| formula | symmetry | system | functional | result |
|---|---|---|---|---|
| tetragonal TiNbNi2Si4 | P4mm, no. 99 | As-for-Si substitution (site 2 of 3), substituted fraction x = 1/16 | DFT (PBEsol) | a-axis length 3.551 Å; cell length c 8.485 Å; doped-site bond distance d_avg, averaged over the 4 nearest neighbours 2.357 Å; change in cell volume per atom 0.663 % |
| MgSc2Ni | P4/mmm | neutral Sc vacancy, 32-atom cell | r2SCAN meta-GGA | mean outward NN displacement Δr around the defect -0.062 Å; maximum host-atom displacement 1.434 Å |